gaseous Al(acac)3, name: tris(acetylacetonato)aluminium by G0W0@ωB97X-D3(BJ)//ωB97X-D3(BJ) (remark: not checked against measurements) -> E_B of occupied level 14 (numbered from the HOMO, degenerate levels grouped) 14.8 eV, E_B of occupied level 15 (numbered from the HOMO, degenerate levels grouped) 15.1 eV, E_B of occupied level 16 (numbered from the HOMO, degenerate levels grouped) 15.9 eV, E_B of occupied level 17 (numbered from the HOMO, degenerate levels grouped) 16.2 eV, E_B of occupied level 18 (numbered from the HOMO, degenerate levels grouped) 16.8 eV, E_B of occupied level 19 (numbered from the HOMO, degenerate levels grouped) 17.3 eV
gaseous ZnH(NiPr2), name: (diisopropylamido)hydridozinc by G0W0@ωB97X-D3(BJ)//ωB97X-D3(BJ) (remark: not checked against measurements) -> E_B of occupied level 14 (numbered from the HOMO, degenerate levels grouped) 15.1 eV, E_B of occupied level 15 (numbered from the HOMO, degenerate levels grouped) 15.6 eV, E_B of occupied level 16 (numbered from the HOMO, degenerate levels grouped) 16.0 eV, E_B of occupied level 17 (numbered from the HOMO, degenerate levels grouped) 16.7 eV, E_B of occupied level 18 (numbered from the HOMO, degenerate levels grouped) 16.8 eV, E_B of occupied level 19 (numbered from the HOMO, degenerate levels grouped) 16.9 eV